We ran r²SCAN on Hf3Zr2Nb3N8 [Cmme] and found that its cell volume per atom is 11.4 Å³/atom.
We ran r2SCAN+rVV10 on Nb3Se8Br4 [C2/m, no. 12] and found that its cell volume per atom is 27.8 Å³/atom.
When Y3HfSn8 [P-1, no. 2] is calculated with r²SCAN, the cell volume per atom is 25.3 Å³/atom.
We ran r²SCAN on MnFe6B2 [Immm, no. 71] and found that its cell volume per atom is 10.4 Å³/atom.